third transition state in the aqueous cleavage of the Si-N bond of Si(OH)3-NHSiH3 (a cluster model of silicon nitride) by NH2OH (by its O), 3 further explicit waters, etchant at 1 mol/L, associative path; at this point: Si-N breaks | B3LYP-D4/C-PCM | d(Si–N) for the bond to the leaving group: 2.480 Å | absolute value of the imaginary frequency: 154 cm^-1
the reaction NH2* + O* → NH* + OH* on Si-terminated hexagonal MoSi2(10-11) | r²SCAN+rVV10//rev-vdW-DF2 (remark: not checked against measurements) | ΔE_rxn (species adsorbed separately): 0.51 eV
Cs2 Cu5 Se4 (Cmcm), crystal structure from r2SCAN, cell edges a, c, b in order of increasing length | r²SCAN + spin-orbit coupling + Boltzmann transport with a constant mean free path (remark: the same calculation in r2SCAN missed its lab check; so anisotropic that a polycrystal's value can lie far from the mean; numerically unsure, as it hardly conducts in one direction) | 295 K Hall concentration (unsigned, from the mean Hall coefficient): 0.104 ×10²² cm⁻³
NbAs (I41md), free-standing 0.61 nm diameter [110] nanowire, 8 atoms per repeat, as Nb4As4 | r²SCAN (remark: partly reconstructed from the ideal cut) | N(EF): 0.289 states/(eV atom)
clean TiN(100) surface, reaction Ru(EtCp)2 → C14H17Ru* + H* (by C-H scission, on the surface's metal atoms; Ru(EtCp)2 = bis(ethylcyclopentadienyl)ruthenium) at a full inhibitor layer of benzotriazole (bound by benzotriazole → C6H4N3* + ½ H2; 5.0 per nm²), 1.78 nm² of surface per supercell | r²SCAN+rVV10 (remark: not checked against measurements; from a constrained structure, not a true saddle) | apparent activation energy relative to the separated reactants: 4.41 eV | barrier height measured from the adsorbed state: 5.09 eV | shift of the transition-state energy by the inhibitor, inhibited less uninhibited surface, each at its best site: 4.08 eV
one Se atom on free-standing graphene with a six-atom hole (one ring) whose 6 rim atoms are replaced by N | r²SCAN+rVV10 (remark: r2SCAN+rVV10 missed the one such barrier measured; the atom falls into the opening, which then holds it) | ΔE‡ for passage through the sheet (from the landing site): 0.00 eV
amorphous indium gallium zinc oxide with an atomic ratio of In:Ga:Zn = 1:3:2, Zn atom (neighbours O at 1.96, 1.96, 2.11 and 2.28 Å; nearest metal Zn at 2.74 Å; 1.66 Å from the defect) at an O vacancy (charge +1; the missing O was bonded to 1 In, 1 Ga and 1 Zn; nearest metals Zn at 1.7 Å, Ga at 1.9 Å, In at 2.6 Å, Ga at 3.0 Å and Ga at 3.0 Å) | LAK on r²SCAN geometries (remark: not checked against measurements; a learned potential made the glass; the isotropic part lacks core polarization; this form is never the stable one in HSE06) | A_iso(⁶⁷Zn): 135 MHz | smallest-magnitude principal value of the ⁶⁷Zn hyperfine tensor: 128 MHz | intermediate-magnitude principal value of the ⁶⁷Zn hyperfine tensor: 131 MHz | ⁶⁷Zn hyperfine coupling Azz (largest-magnitude principal value): 147 MHz
clean GaN(10-10) surface, O atom (in ClMoO2; bonded to Mo, and to Ga of the surface) of the adsorbed product of the step MoO2Cl2 → MoO2Cl* + Cl*, adsorbed at a surface density of 1.01 × 10¹⁴ per cm² | PBEsol ΔSCF on r²SCAN+rVV10 geometries (remark: not checked against measurements; the product may have lower forms; less sure, as electrons probably drifted into a level that the hole pulls down) | O 1s binding energy shift relative to O bonded to Mo in gas-phase MoO2Cl2: -2.68 eV